Formula	Space group	Case	Theory	Remark	Result
MgZn7Se8	F-43m	molybdenum on the zinc site, atomically ordered alloy, substitution at the 4b Wyckoff site, 4 neighbouring Se atoms, average site–Se distance 2.47 Å	HSE	-	ZPL energy for hole capture by the 0 charge state 1.49 eV; relaxation energy E_rel (hole capture, initial charge 0) 0.32 eV; mean phonon energy ħω for hole capture at q = 0 23 meV; S (Huang–Rhys, lower bound) for h⁺ capture at q = 0 14.3; classical barrier for nonradiative hole capture in charge state 0 1.05 eV; emission peak energy for radiative hole capture in charge state 0 1.17 eV
rhombohedral LAO	-	cerium on the aluminum site	r2SCAN with HSE06 band edges	not checked against measurements	ZPL energy for hole capture by the 0 charge state 4.32 eV; relaxation energy E_rel (hole capture, initial charge 0) 0.84 eV; mean phonon energy ħω for hole capture at q = 0 87 meV; S (Huang–Rhys, lower bound) for h⁺ capture at q = 0 9.7; classical barrier for nonradiative hole capture in charge state 0 3.58 eV; full width at half maximum of the emission band at 300 K for hole capture at charge 0 0.66 eV
MgZn3Se4	P-43m	Sc on Zn's site, an ordered alloy	r2SCAN with HSE06 band edges + a polaron self-interaction correction	this method missed its lab check on levels	ZPL energy for hole capture by the 0 charge state 2.31 eV; relaxation energy E_rel (hole capture, initial charge 0) 0.27 eV; mean phonon energy ħω for hole capture at q = 0 26 meV; S (Huang–Rhys, lower bound) for h⁺ capture at q = 0 10.3; classical barrier for nonradiative hole capture in charge state 0 3.79 eV; full width at half maximum of the emission band at 300 K for hole capture at charge 0 0.29 eV
zinc-blende ZnS	-	tungsten on the zinc site	r2SCAN with HSE06 band edges	-	zero-phonon line energy E_ZPL for capture of an electron by the defect with charge +2 1.79 eV; E_rel (e⁻ capture at q = +2) 0.26 eV; mean energy of the phonons coupled to electron capture by a center of charge +2 26 meV; lower limit on the Huang–Rhys factor for electron capture by a center of charge +2 9.9; classical activation energy for non-radiative electron capture by a centre of charge +2 2.30 eV; emission linewidth at 300 K for electron capture by the +2 charge state 0.28 eV